DFT results

TiCeGe₂ (P2₁/m, monoclinic)
functional: r²SCAN
theoretical energy gap: 0.0 eV

Co3In7 (Im-3m), double counting: fixed, bands: r2scan, kelvin: 600
functional: r2SCAN+DMFT at 600 K with a fixed double counting
minimum of the magnetic-ion character at the VBM and at the CBM (DMFT, 0 if gapless or if the gap is set by a wide band): 0.00 %

V₂In₂Te₅ (P-6m2, hexagonal)
functional: r2SCAN+rVV10
remark: the magnetic order is undecided
maximum magnetic moment on an individual atom: 2.17 μ_B
net magnetization: 0.18 T
spin polarization ratio at the Fermi energy (absolute value): 82 %
energy advantage of parallel spin alignment over the best alternative arrangement: 0.0 meV per magnetic atom

ZnSb₂ (I4₁/amd, tetragonal)
functional: r2SCAN+rVV10
magnetic moment: 0.0 μB per atom

TaAl₃Li₆F₂₀ (Cmm2, orthorhombic)
functional: HSE
theoretical energy gap: 4.0 eV

Ti3Ta4W3B8C4N2 (P-6m2)
functional: r²SCAN
modulus of rigidity (G): 249.1 GPa
modulus of elasticity: 593 GPa

FeCrZr (Cmcm, orthorhombic)
functional: r²SCAN
V/N: 16 Å³/atom

Be₃RuCo₂ (C2/m, monoclinic), (310) face
functional: r²SCAN
surface formation energy: 2.5 J m⁻²

CuV2S4 (Fd-3m)
functional: GGA-PBEsol
theoretical energy gap: 0.0 eV
experiment: band gap = 0 eV (spinel, a metal, no gap)

Ga₂Mo₃B₄ (Pmmm, orthorhombic)
functional: r²SCAN
V/N: 12 Å³/atom

Ti5W3In2 (Pmmm)
functional: r²SCAN
remark: the magnetic order is undecided
magnetic moment: 0.0 μB per atom

W₇Si₃ (I422, tetragonal)
functional: r²SCAN
magnetic moment: 0.0 μB per atom

Ca₅GeP₂ (P6₃/mmc, hexagonal)
functional: r²SCAN
magnetic moment: 0.0 μB per atom

Ho2OsAl3 (P63/mmc)
functional: r²SCAN
formation energy per atom: -0.7 eV atom⁻¹

Al₂PdBaO₅ (C2, monoclinic)
functional: r²SCAN
V/N: 15 Å³/atom

FeAlGe2 (R-3m)
functional: r²SCAN
V/N: 18 Å³/atom